We ran PET-OMAD-S (machine-learned potential) on HfSnO4 (P2/c) and found that its polycrystalline shear modulus in the Voigt-Reuss-Hill approximation is 41.95 GPa, its E_Hill is 116.2 GPa, its Voigt-Reuss-Hill Poisson ratio ν_VRH is 0.385, its vL (polycrystal) is 5.558 km s⁻¹, its isotropic aggregate VS is 2.406 km s⁻¹ and its θD^el is 337.4 K.